wurtzite AlN, defect pair of a Mg atom occupying an Al lattice site and a Si atom occupying an Al lattice site, charge +1, spin 1/2, about C1 symmetry, nucleus: Al with 4 N at 1.86 to 1.91 Å, 1.9 Å from the atom with the most spin by hybrid DFT (HSE06) (remark: the sign means little, as η is near 1) → e²qQ/h of ²⁷Al -4.61 MHz, asymmetry parameter η 0.92